Simulation summary

- Al2TiO5(100) slab [No. 36], top layer Al2TiO5, then Al2TiO5, from the bulk band edges: r2SCAN ionization potential (IP) 7.13 eV
- Ca5VO6(10-1) slab [No. 12], top layer Ca5VO6, then Ca5VO6, from the bulk band edges: HSE06 ionization potential (IP) 2.64 eV
- CuAlGeS4(001) slab [No. 82], top layer Ge, then 2 S, from the bulk band edges: r2SCAN ionization potential (IP) 5.38 eV
- Mg2ZnN2(001) slab [No. 139], top layer Mg, then N, from the bulk band edges: HSE06 ionization potential (IP) 3.47 eV